Calculated properties

Calculations on a neutral Tl-on-At antisite in TlAt in Fm-3m (32-atom cell) with r2SCAN+rVV10 yield a total magnetic moment per cell of 2 μ_B and a maximum atom-resolved spin moment of 0.531 μ_B.
Calculations on a neutral yttrium-on-tantalum antisite (Y_Ta) in orthorhombic yttrium orthotantalate (YTaO4) in Pmn21 (24-atom supercell) with r2SCAN+D3(BJ)-ATM yield a total magnetic moment per cell of 2 μ_B and a maximum atom-resolved spin moment of 0.572 μ_B.